Simulation summary

a-SiO2 slab with 4.1 surface OH per nm², bis(ethylcyclopentadienyl)ruthenium adsorbed on a full inhibitor layer of butylphosphonic acid (bound by BuPO3H2 + OH* → PC4H10O3* + H2O; 3.4 per nm²), 1.45 nm² of surface per supercell / r2SCAN+rVV10 (remark: not checked against measurements; one patch of a glass that a learned potential made; the slab has a lower form) / E_ads of the molecule (negative = bound): -0.88 eV